Task: estimate the transition-state theory on r2SCAN+rVV10 (no better than guessing on published processes) result for the initial uptake of HfCl4 with no inhibitor on bare W(110) vs. amorphous Si$_{3}$N$_{4}$, NH$_{2}$ and NH densities 4.3 and 4.3 nm⁻² (precursor pressure of 10 Pa) (remark: this method missed its lab check on sticking probabilities; first steps on ideal surfaces, not a film's selectivity; one patch of a glass that a learned potential made; the slab has a lower form; this approach missed its lab check on selectivity; uptake on Si3N4 may be too high; uptake on W(110) may be too high).
Answer: log10 of the uptake rate ratio of W(110) to Si$_{3}$N$_{4}$ at 150 °C 0.0, log10 of the uptake rate ratio of W(110) to Si$_{3}$N$_{4}$ at 250 °C 0.0 and log10 of the uptake rate ratio of W(110) to Si$_{3}$N$_{4}$ at 350 °C 0.0